Computed values

Task: estimate the DFT-PBEsol result for HfZr<sub>4</sub>AlN<sub>6</sub> [Pm].
Answer: mean atomic volume 11.2 Å³ per atom

Task: estimate the DFT-PBEsol result for AuAgSn2 [P3m1].
Answer: mean atomic volume 22.4 Å³ per atom